DFT results

r2SCAN+rVV10 predicts that the point defect Ge_Zn in MgZnSe2 (P-4m2) (ordered alloy) has a Bader charge of the Ge atom (defect charge +2) of 1.10 e, a Bader charge of the Ge atom (defect charge +1) of 0.86 e and a Bader charge of the Ge atom (defect charge 0) of 0.74 e.